DFT results

Sr2TiMnO6 (P4/mmm) by SevenNet-l3i5+D3(BJ) (machine-learned potential) (remark: not the ground state) -> Hill shear modulus 91.29 GPa, Hill-averaged Young's modulus 223.5 GPa, second-order elastic constant C11 270.1 GPa, second-order elastic constant C12 64.08 GPa, second-order elastic constant C13 76.14 GPa, second-order elastic constant C33 242.1 GPa
Ge2Si2N4SO (Cm) by MACE-MPA-0 (machine-learned potential) -> Hill shear modulus 75.21 GPa, Hill-averaged Young's modulus 187.0 GPa, highest zone-center phonon frequency of the computed cell 927.5 cm⁻¹, excess enthalpy over a mechanical mixture of Cm GeSiN2O and Cm GeSiN2S -39.40 meV/atom, polycrystalline Poisson's ratio ν (Hill average) 0.243, longitudinal wave velocity of the polycrystalline aggregate 7.703 km s⁻¹
fcc nickel by MACE-MPA-0 (machine-learned potential) -> Hill shear modulus 94.92 GPa, Hill-averaged Young's modulus 248.4 GPa, second-order elastic constant C11 290.1 GPa, second-order elastic constant C12 179.1 GPa, second-order elastic constant C44 136.0 GPa, polycrystalline Poisson's ratio ν (Hill average) 0.308; vs experiment: shear modulus = 80 GPa, Young's modulus = 210 GPa (fcc), C11 = 246.5 GPa (fcc), C12 = 147.3 GPa (fcc), C44 = 118 GPa (fcc, single crystal), Poisson's ratio = 0.31 (fcc, 298 K)
RuPtRh2Ni2 (C2/m) by SevenNet-0 (machine-learned potential) -> Hill shear modulus 64.17 GPa, Hill-averaged Young's modulus 177.7 GPa, highest zone-center phonon frequency of the computed cell 236.4 cm⁻¹, excess enthalpy over a mechanical mixture of C2/m RuRh3Ni2 and C2/m RuPt3Ni2 -15.08 meV/atom, polycrystalline Poisson's ratio ν (Hill average) 0.385, longitudinal wave velocity of the polycrystalline aggregate 5.162 km s⁻¹
Sc4Zr2TiO12 (R-3) by rigid-ion Morse (force field) -> Hill shear modulus 109.5 GPa, Hill-averaged Young's modulus 282.0 GPa, second-order elastic constant C11 388.8 GPa, second-order elastic constant C12 160.5 GPa, second-order elastic constant C13 157.1 GPa, second-order elastic constant C33 286.8 GPa
Na4Cl3F (Pm-3m) by DFT (PBE) -> Hill shear modulus 15.91 GPa, Hill-averaged Young's modulus 39.72 GPa, polycrystalline Poisson's ratio ν (Hill average) 0.248, longitudinal wave velocity of the polycrystalline aggregate 4.704 km s⁻¹, polycrystalline shear wave velocity 2.721 km s⁻¹, Debye temperature derived from elastic moduli 326.0 K
ScInN2 (I41/amd) by PET-MAD-S 1.6 (machine-learned potential) -> Hill shear modulus 119.2 GPa, Hill-averaged Young's modulus 296.8 GPa, second-order elastic constant C11 326.2 GPa, second-order elastic constant C12 124.0 GPa, second-order elastic constant C13 135.2 GPa, second-order elastic constant C33 306.7 GPa
ZrTiGe2Si2 (F222) by PET-MAD-S 1.6 (machine-learned potential) -> Hill shear modulus 78.32 GPa, Hill-averaged Young's modulus 190.6 GPa, polycrystalline Poisson's ratio ν (Hill average) 0.217, longitudinal wave velocity of the polycrystalline aggregate 6.117 km s⁻¹, polycrystalline shear wave velocity 3.677 km s⁻¹, Debye temperature derived from elastic moduli 477.8 K
B2TaNbO8 (I-4m2) by MACE-MPA-0 (machine-learned potential) -> Hill shear modulus 135.4 GPa, Hill-averaged Young's modulus 341.4 GPa, highest zone-center phonon frequency of the computed cell 939.9 cm⁻¹, excess enthalpy over a mechanical mixture of I41/amd BNbO4 and I41/amd BTaO4 -0.783 meV/atom, polycrystalline Poisson's ratio ν (Hill average) 0.261, longitudinal wave velocity of the polycrystalline aggregate 8.073 km s⁻¹
Sn2SiGe3N8 (Pm) by PET-OMat-S (machine-learned potential) -> Hill shear modulus 54.82 GPa, Hill-averaged Young's modulus 141.0 GPa, highest zone-center phonon frequency of the computed cell 874.2 cm⁻¹, excess enthalpy over a mechanical mixture of P-6 Sn3Ge3N8 and P-6 Si3Ge3N8 51.33 meV/atom
Cd3HgTeS3 (Cm) by SevenNet-l3i5 (machine-learned potential) -> Hill shear modulus 13.42 GPa, Hill-averaged Young's modulus 36.77 GPa, highest zone-center phonon frequency of the computed cell 257.6 cm⁻¹, excess enthalpy over a mechanical mixture of Cm Cd3HgTe4 and Cm Cd3HgS4 30.80 meV/atom, polycrystalline Poisson's ratio ν (Hill average) 0.370, longitudinal wave velocity of the polycrystalline aggregate 3.437 km s⁻¹
Nb3C2N (P6322) by PET-OMAD-S (machine-learned potential) -> Hill shear modulus 151.8 GPa, Hill-averaged Young's modulus 388.1 GPa, highest zone-center phonon frequency of the computed cell 726.8 cm⁻¹, excess enthalpy over a mechanical mixture of P63/mmc NbN and P63/mmc NbC -26.02 meV/atom
LaYTa2O8 (C2) by MACE-MPA-0 (machine-learned potential) -> Hill shear modulus 61.22 GPa, Hill-averaged Young's modulus 160.0 GPa, highest zone-center phonon frequency of the computed cell 773.9 cm⁻¹, polycrystalline Poisson's ratio ν (Hill average) 0.307, longitudinal wave velocity of the polycrystalline aggregate 5.434 km s⁻¹, polycrystalline shear wave velocity 2.868 km s⁻¹
RuCuAl4 (I422) by PET-OMAD-S (machine-learned potential) -> Hill shear modulus 29.71 GPa, Hill-averaged Young's modulus 80.96 GPa, second-order elastic constant C11 134.2 GPa, second-order elastic constant C12 125.2 GPa, second-order elastic constant C13 49.98 GPa, second-order elastic constant C33 169.2 GPa
Mg2HgZnSe4 (Cm) by SevenNet-l3i5+D3(BJ) (machine-learned potential) -> Hill shear modulus 14.43 GPa, Hill-averaged Young's modulus 39.50 GPa
TaNbC2 (P4/mmm) by PET-OMat-S (machine-learned potential) -> Hill shear modulus 167.2 GPa, Hill-averaged Young's modulus 423.3 GPa, excess enthalpy over a mechanical mixture of Fm-3m TaC and Fm-3m NbC -2.468 meV/atom
Ga2Al2PNSb2 (P2) by MACE-MPA-0 (machine-learned potential) -> Hill shear modulus 18.93 GPa, Hill-averaged Young's modulus 51.66 GPa, highest zone-center phonon frequency of the computed cell 505.2 cm⁻¹, polycrystalline Poisson's ratio ν (Hill average) 0.364, longitudinal wave velocity of the polycrystalline aggregate 4.372 km s⁻¹, polycrystalline shear wave velocity 2.020 km s⁻¹
In4GaAs5 (R3m) by DFT (PBEsol) -> Hill shear modulus 27.91 GPa, Hill-averaged Young's modulus 72.04 GPa, second-order elastic constant C11 98.87 GPa, second-order elastic constant C12 38.81 GPa, second-order elastic constant C13 32.88 GPa, second-order elastic constant C33 109.4 GPa
Cd8Zn4SeS7Te4 (P1) by Stillinger-Weber (force field) -> Hill shear modulus 31.11 GPa, Hill-averaged Young's modulus 79.80 GPa, highest zone-center phonon frequency of the computed cell 409.4 cm⁻¹, excess enthalpy over a mechanical mixture of Cm Cd2ZnSe2Te and Cm Cd2ZnS2Te 0.091 meV/atom
In2Al2As2PSb (Amm2) by DFT (PBEsol) -> Hill shear modulus 30.39 GPa, Hill-averaged Young's modulus 78.13 GPa, highest zone-center phonon frequency of the computed cell 355.7 cm⁻¹, excess enthalpy over a mechanical mixture of Amm2 In2Al2P3Sb and Amm2 In2Al2As3Sb 6.156 meV/atom, polycrystalline Poisson's ratio ν (Hill average) 0.286, empirically estimated Vickers hardness 4.588 GPa
PdCdO3 (Cc) by SevenNet-l3i5+D3(BJ) (machine-learned potential) -> Hill shear modulus 17.14 GPa, Hill-averaged Young's modulus 48.40 GPa, polycrystalline Poisson's ratio ν (Hill average) 0.412, longitudinal wave velocity of the polycrystalline aggregate 4.192 km s⁻¹, polycrystalline shear wave velocity 1.621 km s⁻¹, Debye temperature derived from elastic moduli 229.3 K
PtPdNi2SiGe3 (Pm) by PET-OMat-S (machine-learned potential) -> Hill shear modulus 52.89 GPa, Hill-averaged Young's modulus 140.5 GPa, highest zone-center phonon frequency of the computed cell 347.7 cm⁻¹, excess enthalpy over a mechanical mixture of Pm PtPdNi2Si4 and Pm PtPdNi2Ge4 12.32 meV/atom
Tl3Br2I (P-6m2) by PET-MAD-S 1.6 (machine-learned potential) -> Hill shear modulus 5.78 GPa, Hill-averaged Young's modulus 15.63 GPa, second-order elastic constant C11 20.51 GPa, second-order elastic constant C12 14.53 GPa, second-order elastic constant C13 14.82 GPa, second-order elastic constant C33 30.51 GPa
In2Al4AsP5 (P3m1) by PET-OMat-S (machine-learned potential) -> Hill shear modulus 39.06 GPa, Hill-averaged Young's modulus 98.99 GPa, second-order elastic constant C11 125.7 GPa, second-order elastic constant C12 48.72 GPa, second-order elastic constant C13 35.66 GPa, second-order elastic constant C33 145.8 GPa